DFT results

heavily zinc-doped InAlP2 (P-4m2) with 12.5% indium-site substitution (1.4×10²¹ cm⁻³), ordered alloy, periodically repeated neutral dopants, lattice constants fixed at the undoped r2SCAN values, no SOC | r2SCAN meta-GGA (remark: not checked against measurements) | shift of the valence band edge on doping (aligned at the host's cores) 0.117 eV | spectral weight kept by the valence band edge 97 % | share of the valence band edge on Zn 3.8 % | shift of the conduction band edge on doping (aligned at the host's cores) 0.118 eV | spectral weight kept by the conduction band edge 100 % | share of the conduction band edge on Zn 2.7 %
SiGe (space group F-43m) doped with 3.7×10²⁰ cm⁻³ Pb occupying 1.56% of the Ge sublattice, ordered alloy, periodically repeated neutral dopants, lattice constants fixed at the undoped r2SCAN values, no SOC | LAK on r2SCAN geometries (remark: not checked against measurements) | shift of the valence band edge on doping (aligned at the host's cores) 0.031 eV | spectral weight kept by the valence band edge 97 % | share of the valence band edge on Pb 2.3 % | shift of the conduction band edge on doping (aligned at the host's cores) 0.000 eV | spectral weight kept by the conduction band edge 99 % | share of the conduction band edge on Pb 1.0 %